First-principles data

Within HSE06, Hf incorporated on the Nb sublattice in Cr3Si-type Nb3Si (sublattice concentration 1/24) (remark: doubtful: the cells may differ in a second way, such as a distortion that only some of them made, so their differences needn't come from the stated change) is found to have a near-Fermi-level density of states (DOS, window half-width ≈ 0.4 eV) of 0.775 states/eV per atom.